DFT results

crystal & space group & case & theory & remark & result \\
\hline
LaYSc2O6 & P-3m1 & - & LAK & - & reciprocal of the direction-averaged inverse hole effective mass 1.689 mₑ \\
Hf3SnS3Se5 & P3m1 & - & PBE+D3(BJ) & - & reciprocal of the direction-averaged inverse hole effective mass 0.673 mₑ \\
S$_{4}$TiZr & #125 & - & r2SCAN meta-GGA & - & reciprocal of the direction-averaged inverse hole effective mass 1.323 mₑ \\
Al$_{4}$CdMgO$_{8}$ & #216 & - & DFT-LDA & doubtful & reciprocal of the direction-averaged inverse hole effective mass 1.069 mₑ \\
Ga$_{2}$O$_{3}$ & #167 & on the lattice of Sc2O3 & DFT (PBEsol) & - & reciprocal of the direction-averaged inverse hole effective mass 1.552 mₑ \\
AlO$_{6}$Pb$_{2}$Ta & #123 & -1% biaxial strain in the (001) plane & DFT (PBEsol) & - & reciprocal of the direction-averaged inverse hole effective mass 0.515 mₑ \\
CdMgTe$_{4}$Zn$_{2}$ & #8 & +2.25% biaxial strain in the (001) plane & DFT (PBE) & - & reciprocal of the direction-averaged inverse hole effective mass 0.214 mₑ; E(ε) − E(0) 5.422 meV atom⁻¹; average in-plane stress (tensile positive) 1.229 GPa \\
Mo$_{3}$Se$_{2}$Te$_{6}$W & #8 & -1% uniaxial strain along [010] & rev-vdW-DF2 & - & reciprocal of the direction-averaged inverse hole effective mass 2.260 mₑ; E(ε) − E(0) 1.057 meV atom⁻¹; uniaxial tensile stress (negative in compression) -1.352 GPa \\
Ga8Te2Se3S3 & Cm & - & rev-vdW-DF2 & - & reciprocal of the direction-averaged inverse hole effective mass 0.277 mₑ \\
cubic BaO$_{3}$Ti & - & +1.8% shear strain between [110] and [001] & PW91 & - & reciprocal of the direction-averaged inverse hole effective mass 1.143 mₑ; E(ε) − E(0) 1.679 meV atom⁻¹; shear component of the stress tensor 2.285 GPa \\
O$_{7}$Sb$_{2}$Sn$_{2}$ & #14 & - & DFT (PBE) & - & reciprocal of the direction-averaged inverse hole effective mass 2.848 mₑ \\
In2Ga3Sb3N8 & Pm & - & rSCAN & doubtful: the gap is so narrow that the bands may be inverted & reciprocal of the direction-averaged inverse hole effective mass 1.559 mₑ \\